Task: estimate the r²SCAN result for CoGaIO6 (P-31c).
Answer: closest I–O contact distance 1.89 angstrom, closest Ga–O contact distance 1.97 angstrom and closest Co–O contact distance 2.13 angstrom

Q: What does r²SCAN give for Sr3Al2 (Cmmm)?
A: The shortest Al–Al distance is 2.66 angstrom and the closest Sr–Al contact distance is 3.42 angstrom.

Q: What does r2SCAN+rVV10 give for GaOBr (Pca21)?
A: The closest Ga–O contact distance is 1.86 angstrom and the closest Ga–Br contact distance is 2.25 angstrom.

Task: estimate the r²SCAN result for Ir2VIn intermetallic (P4/mmm).
Answer: closest Ir–V contact distance 2.61 angstrom and closest Ir–In contact distance 2.88 angstrom

Q: What does r2SCAN+rVV10 give for C14H12F2N4S2 (P-1)?
A: The closest C–H contact distance is 1.08 angstrom, the closest C–N contact distance is 1.32 angstrom, the closest C–F contact distance is 1.34 angstrom, the shortest C–C distance is 1.38 angstrom and the closest C–S contact distance is 1.74 angstrom.

Task: estimate the r²SCAN result for KNd(SO4)2·H2O (P21/c).
Answer: closest H–O contact distance 0.97 angstrom, closest S–O contact distance 1.47 angstrom, closest Nd–O contact distance 2.41 angstrom and closest K–O contact distance 2.78 angstrom

Task: estimate the r²SCAN result for Hf4MnCu intermetallic (P4/mmm).
Answer: closest Hf–Cu contact distance 2.83 angstrom and closest Hf–Mn contact distance 2.94 angstrom

Task: estimate the r²SCAN result for Sc4GaAlO (Cmcm).
Answer: closest Sc–O contact distance 2.12 angstrom, closest Sc–Ga contact distance 2.90 angstrom and closest Sc–Al contact distance 2.93 angstrom